Computed values

hybrid DFT (HSE06) predicts that C2H3KS3 [P21/c] has a calculated monolayer energy gap of 3.44 eV.

hybrid DFT (HSE06) predicts that NbTl2KO4 [Pmn21] has a calculated monolayer energy gap of 4.24 eV.